Computed values

At the PBEsol on rescaled r2SCAN geometries level, an extra F atom in amorphous Ta50C25N25 (in one cell, at the highest saddle of the easiest endless path, with nearby atoms Ta 2.03, Ta 2.11, Ta 2.18 Å away, without zero-point energy) (remark: not checked against measurements; for H in metallic glasses such barriers are mostly above the measured ones; a learned potential made the glass) shows an activation energy of permeation (per atom, from F2 gas) of -0.48 eV and an activation energy of diffusion of 2.72 eV. At the optB88-vdW//rev-vdW-DF2 level, SiH2CH3 on CH3-covered, Si-terminated Mo3Si(110) (CH3 coverage 7.4 nm⁻²) (1.35 nm² surface supercell) (remark: the same calculation in rev-vdW-DF2 missed its lab check on clean surfaces; the layer has a lower arrangement that the search missed) shows a formation energy (against CH4(g), SiH4(g) and H2(g)) of -0.07 eV and a change in adsorption energy from the clean surface (positive if weaker) of 0.82 eV.